DFT results

Crystal; Space group; Method; Elastic Debye temperature [K]
tetragonal Al1 Cu1 Y2; P4/mmm, tetragonal; HSE06 hybrid DFT; 339.0
trigonal Cs1 K1 Rb2 Te2; P-3m1, trigonal; DFT (PBEsol); 118.0